DFT results

Ru₄Co₃BaO₁₂ (#204) / PBE+U / average volume per atom 10.9 Å3/atom
NbTaSe₅ (#107) / MACE-MPA-0 (machine-learned potential) / lowest zone-center optical phonon frequency (negative if imaginary) -56.04 cm-1
WO₃ (tungstia) (#221), -2% uniaxial deformation along [110] / MACE-MPA-0 (machine-learned potential) (remark: without LO-TO splitting) / highest optical phonon frequency at Γ 609 cm-1
Sb4S3Se3 (P2/m) / PBE+D3(BJ) / theoretical density 5.342 g/cc / avg. NN distance r_NN 2.735 Å / unit-cell edge length a 6.820 Å / unit cell dimension b 3.940 Å / c-axis lattice parameter 9.488 Å / conventional unit cell angle β 90.18 °
Mn₂HfSr₃O₉ (#99), ε_biax = -2.25% in the (001) plane, all other strains zero / r2SCAN meta-GGA / avg. NN distance r_NN 2.040 Å / shortest Sr–X distance (X in the first shell) 2.607 Å / d_max from Sr to its first coordination shell 2.978 Å
β-Mg3As2 (P-3m1), +2% biaxial strain in the (10-10) plane, other dimensions held / GGA-PBEsol / hole effective mass (harmonic mean over directions) 0.145 mₑ / E_strain 6.304 meV/atom / average of the two in-plane principal stresses (tension taken as positive) 2.326 GPa
MgGeO₃ (magnesium metagermanate) (#12), -1.5% equibiaxial strain in (001) / GGA-PBEsol / electron effective mass m* 0.32 mₑ
AlIn₃Pt₂ (#65), -1.5% equibiaxial strain in (001) / GGA-PBEsol / DOS within ~0.4 eV of E_F 0.383 states/eV per atom / average of the two in-plane principal stresses (tension taken as positive) -2.407 GPa